When HfWPd₂Si₂ [Pmn2₁] is calculated with r²SCAN, the formation energy is -0.59 eV per atom.
We ran r2SCAN+D3(BJ)+SOC on HfZrSnS6 [R3] and found that its formation energy is -1.40 eV per atom.
When Ni₆In₂C [Fm3̄m] is calculated with r²SCAN, the formation energy is -0.12 eV per atom.
When TaTiPtAl₃ [P6₃mc] is calculated with BLYP, the formation energy is -0.62 eV per atom.
When Hf2TiSnS6Se2 [Cm] is calculated with HSE06+D3(BJ) (remark: doubtful: it includes the strain energy of another functional's geometry), the formation energy is -1.33 eV per atom.
When PtNiZn₃ [C2/c] is calculated with LDA (remark: doubtful: it includes the strain energy of another functional's geometry), the formation energy is -0.35 eV per atom.
When MgCd₂CuO₄ [Cmmm] is calculated with SevenNet-0 (machine-learned potential), the formation energy is -1.24 eV per atom.
When SrCaPt2Al6 [Amm2] is calculated with PBEsol, the formation energy is -0.66 eV per atom.
When MgNi6Ga8 [R-3] is calculated with PBEsol, the formation energy is -0.42 eV per atom.
We ran PET-OMAD-S (machine-learned potential) on LuIrSn [P6̄2m] and found that its formation energy is -0.86 eV per atom.
We ran PET-OMAD-S (machine-learned potential) on Zr₅Ga₃ [I4/mcm] and found that its formation energy is -0.55 eV per atom.
We ran PBEsol on Sr₁₂Ag₂MgIn [Cmmm] (remark: doubtful: it relaxed to a cell whose proportions differ from the given one's by over 8%) and found that its formation energy is -0.11 eV per atom.
We ran r2SCAN+SOC on La₂Pd₄As₃Te [P4̄m2] (remark: doubtful: it includes the strain energy of another functional's geometry) and found that its formation energy is -0.94 eV per atom.
We ran HSE06 on MgCd₂Se₃ [P3̄m1] and found that its formation energy is -0.86 eV per atom.
When Fe₇InN₂ [Fm3̄m] is calculated with BEEF-vdW, the formation energy is 0.03 eV per atom.
When PbSn₂Se₂Te [P3m1] is calculated with HSE06, the formation energy is -0.41 eV per atom.